DFT results

When MgNiH3 [Pm-3m] is calculated with r²SCAN, the mass that the first step gives off as H2 is 0.78 %. When HgReO3 [P21/m] is calculated with r2SCAN+rVV10, the density is 8.22 g/cm³, the energy above competing phases is 213 meV/atom, the cohesive energy is 4.67 eV/atom and the states at Fermi level is 0.28 per eV per atom. When Mg2NiP2 [Cmmm] is calculated with r2SCAN+rVV10, the net moment is 0.00 μB per atom. When Fe3TaSe5 [P3m1] is calculated with r2SCAN+rVV10, the net moment is 0.08 μB per atom. When LaVAl2 [R-3m] is calculated with r²SCAN, the largest atomic moment is 2.67 μB, the magnetisation is 0.44 T, the size of the spin polarisation at Fermi level is 9 % and the lead of parallel spins over the best other order is 75 meV per magnetic atom. We ran r2SCAN+rVV10 on Be2(BO3)(NO3) [P1] and found that its bulk modulus is 58 GPa. We ran r²SCAN on Sc2IrO5 [P2/m] (no spin) and found that its volume is 11.4 Å³ per atom. When TiRuO4 [I41md] is calculated with r2SCAN+U, the shear modulus is 102 GPa and the Young's modulus is 268 GPa. We ran Slack's formula on r2SCAN's elastic constants on cesium monouranate [I4/mmm] and found that its lattice thermal conductivity at 300 K by Slack's formula is 2.4 W/(m K). We ran r²SCAN on a (11-23)-oriented Ti3N2 surface [R-3c] and found that its surface energy is 2.24 J/m². We ran r2SCAN+rVV10 on Sc15Si20Bi6 [P-62m] (no spin) and found that its density is 5.02 g/cm³, its cohesive energy is 4.85 eV/atom and its states at Fermi level is 0.278 per eV per atom. We ran r2SCAN+rVV10 on LaBiO2 [Cmcm] and found that its net moment is 0.00 μB per atom. We ran HSE06 on SrBiRuO6 [P312] and found that its theoretical least direct gap is 2.23 eV. We ran r²SCAN on caesium trifluoride [I4/mcm] and found that its net moment is 0.00 μB per atom. When Mo3N4 [P-31m] is calculated with r²SCAN, the volume is 10.6 Å³ per atom. When Pd2SeS [P-4] is calculated with r2SCAN+rVV10, the density is 7.29 g/cm³, the energy above competing phases is 14 meV/atom, the cohesive energy is 4.08 eV/atom and the states at Fermi level is 0.03 per eV per atom. When Al2TeS5 [C2/m] is calculated with r2SCAN+rVV10, the density is 3.30 g/cm³, the energy above competing phases is 24 meV/atom and the cohesive energy is 3.94 eV/atom. We ran r2SCAN+U on Ni2MnO4 [P-1] and found that its energy of formation is -1.35 eV per atom. When ZnBe2Si3N6 [Cm] is calculated with r²SCAN, the mean linear thermal expansion at 300 K in the full quasi-harmonic approximation by r2SCAN is 4.1 10⁻⁶/K and the share of the positive part of the expansion at 300 K that modes with a negative Grüneisen parameter cancel, by r2SCAN is 0.00 %. We ran HSE06 on CeRe4Al2 [Cmmm] and found that its theoretical band gap is 0.00 eV. When Mn5Hg [C2/m] is calculated with r²SCAN, the volume is 15.7 Å³ per atom. When ZrCoRh2 [P4/mmm] is calculated with PBEsol, the largest atomic moment is 0.87 μB, the magnetisation is 0.00 T, the size of the spin polarisation at Fermi level is 0.00 % and the lead of parallel spins over the best other order is -12 meV per magnetic atom. When SrTiCu [Imma] is calculated with r²SCAN, the largest atomic moment is 0.95 μB, the magnetisation is 0.00 T, the size of the spin polarisation at Fermi level is 0.00 % and the lead of parallel spins over the best other order is -61 meV per magnetic atom. When the (001) surface of NaPbSmO4 [P4122] is calculated with r²SCAN (remark: may be polar), the surface energy is 0.93 J/m². We ran r2SCAN+rVV10 on Al2GeSb2 [P-42m] and found that its energy of formation is -0.16 eV per atom. We ran r2SCAN+rVV10 on titanium(IV) selenide [R-3c] and found that its energy of formation is -1.29 eV per atom. When InGa2Ge3 [Imm2] is calculated with r²SCAN, the energy of formation is 0.10 eV per atom. When Hf2TiNbGe2 [P-4m2] is calculated with r²SCAN, the energy of formation is -0.72 eV per atom. When Li2Sc2TiGa2H4 [I4/mmm] is calculated with r²SCAN, the density is 3.68 g/cm³, the energy above competing phases is 74 meV/atom, the cohesive energy is 3.34 eV/atom and the states at Fermi level is 0.32 per eV per atom. When CuAlSn2 [Cmce] is calculated with r²SCAN, the net moment is 0.00 μB per atom. When Ga3VO6 [C2/c] is calculated with r2SCAN+U, the largest atomic moment is 1.55 μB, the magnetisation is 0.00 T and the lead of parallel spins over the best other order is -2 meV per magnetic atom. When VMn3 [Immm] is calculated with r²SCAN (remark: the magnetic order is undecided), the net moment is 0.00 μB per atom.